Calculations on rhombohedral ordered Sc0.5In0.5N in R-3m, No. 166 with MACE-MPA-0+D3(BJ) (machine-learned potential) yield a bulk modulus of 180 GPa.

With PET-OMat-S+D3(BJ) (machine-learned potential), we obtain for trigonal ordered InTe0.25Se0.375S0.375 in P3m1, No. 156 a bulk modulus of 27 GPa.

Calculations on tetragonal ordered CdS0.4Se0.4Te0.2 in I-4m2, No. 119 with SevenNet-0 (machine-learned potential) yield a bulk modulus of 44 GPa.

Calculations on B4PN3 in P-43m with DFT (PBEsol) yield a bulk modulus of 290 GPa.

With GFN1-xTB (tight binding), we obtain for tetragonal ordered Si0.25Ge0.75 in P-4m2, No. 115 a bulk modulus of 73 GPa.

Calculations on orthorhombic ordered Hf0.5Ti0.5WO4 in Cmmm, No. 65 with PET-MAD-S 1.6 (machine-learned potential) yield a bulk modulus of 246 GPa.

With DFT (PBEsol), we obtain for TlGa3Al4 in R-3m a bulk modulus of 61 GPa.

Experimentally, In (fct, I4/mmm) has a bulk modulus of 41.1 GPa. With DFT (PBE), we obtain for cubic In in Fm-3m, No. 225 a bulk modulus of 34 GPa.

With DFT (PBEsol), we obtain for orthorhombic ordered RuP0.5As0.5 in Pmn2_1, No. 31 a bulk modulus of 218 GPa.

With PET-MAD-S 1.6+D3(BJ) (machine-learned potential), we obtain for Cd2HgSeTe2 in Imm2 a bulk modulus of 43 GPa.

Calculations on trigonal MoSi4C5 in P3m1, No. 156 with GFN1-xTB (tight binding) yield a bulk modulus of 171 GPa.

Calculations on Hg4S2SeTe in Cm with MACE-MPA-0 (machine-learned potential) yield a bulk modulus of 40 GPa.